Calculated properties

| formula | space group | theory | energy separation to the next valence band of the same spin [eV] |
|---|---|---|---|
| rhombohedral CuV₃(PO₄)₆ | R3 | r²SCAN | 0.00 |
| cubic NaBa₄Am₃O₁₂ | Im-3m | r²SCAN | 0.00 |